Simulation summary

According to TASK, CoFe [P-3m1] (remark: not the ground state) has a density of states N(E) averaged over approximately E_F ± 0.2 eV of 0.850 states/eV per atom, an average Fermi velocity of 3.049 10⁵ m/s, a spin polarisation of the electronic states near the Fermi level of -72.77 % and a maximum atom-resolved spin moment of 2.870 Bohr magnetons. In experiments on CoFe (CuZn type, Pm-3m), the ordered moment is 3 μB (for Fe, ordered state).
According to LAK, MgCo₂ [No. 227] has a density of states N(E) averaged over approximately E_F ± 0.2 eV of 0.638 states/eV per atom, a spin polarisation of the electronic states near the Fermi level of -48.47 % and a maximum atom-resolved spin moment of 1.902 Bohr magnetons.
At the DFT-r2SCAN level, PtAuF6 [R-3] (at 4 GPa) (remark: doubtful: a missing or small moment may come from starting with too little spin, or none) shows a density of states N(E) averaged over approximately E_F ± 0.2 eV of 1.201 states/eV per atom.
According to MN15-L, TiFe₃Al₂ [No. 123] (-1.2% biaxial strain in the (001) plane) (remark: doubtful) has a density of states N(E) averaged over approximately E_F ± 0.2 eV of 1.030 states/eV per atom, a spin polarisation of the electronic states near the Fermi level of -69.25 % and a maximum atom-resolved spin moment of 2.496 Bohr magnetons.
At the OFR2 level, CdPbPSb [I212121] (on the lattice of CdPbAsSb) shows a density of states N(E) averaged over approximately E_F ± 0.2 eV of 0.115 states/eV per atom.
At the AM05 level, In3AlSn4 [Cmmm] (remark: doubtful: the k-mesh, or the interpolation on it, may be too coarse) shows a density of states N(E) averaged over approximately E_F ± 0.2 eV of 0.497 states/eV per atom.
According to LDA (VWN), Mn₄Ni₅ [No. 139] (+3% biaxial strain in the (001) plane) (remark: not the ground state) has a density of states N(E) averaged over approximately E_F ± 0.2 eV of 1.140 states/eV per atom, a spin polarisation of the electronic states near the Fermi level of 40.01 % and a maximum atom-resolved spin moment of 2.715 Bohr magnetons.
At the DFT-PBEsol level, SnGe [No. 38] (-1.5% uniaxial strain along [100], other dimensions held) shows a density of states N(E) averaged over approximately E_F ± 0.2 eV of 0.380 states/eV per atom and a uniaxial stress (tension positive) of -2.078 GPa.